DFT results

Within PBEsol+D3, AlGa2As3 [C222] (remark: doubtful: it includes the strain energy of another functional's geometry) is found to have an enthalpy of formation of -0.37 eV atom⁻¹.